Calculated properties

compound; space group; case; method; remark; result
barium strontium lead sulfide (Ba3SrPb2S8); C2; -; hybrid DFT (HSE06); -; volume 30.4 Å³ per atom
lithium oxide; Pnma; -2.4% biaxial strain in the (001) plane; vdW-DF3-opt1; -; "total energy per atom referenced to zero strain 5.525 meV per atom; average in-plane stress (tensile positive) -4.981 GPa"
Cd6SeS5; P-62m; -; DFT (r2SCAN); -; volume 21.0 Å³ per atom
Cd4SnSe5; I4/mmm; -2% uniaxial strain along [110]; DFT (r2SCAN); -; "mean density of states in a window of roughly ±0.2 eV centred on E_F 0.138 states/eV per atom; total energy per atom referenced to zero strain 2.779 meV per atom; applied uniaxial stress (σ > 0 for tension) -2.016 GPa"
lead titanium oxide (Pb2Ti3O8); C2/m; +0.5% biaxial strain in the (010) plane; SCAN0; -; calculated band gap 3.96 eV
MgAsSe3; R-3; -; mBEEF; doubtful: it includes the strain energy of another functional's geometry; formation energy from the elements -0.58 eV per atom
potassium palladium oxide (K2PdO3); C2/m; -; r²SCAN+rVV10; -; volume 13.8 Å³ per atom
Ti3TaSn2 intermetallic; P-3m1; -; DFT (r2SCAN); -; ρλ along the c-axis 13.97 10⁻¹⁶ Ω m²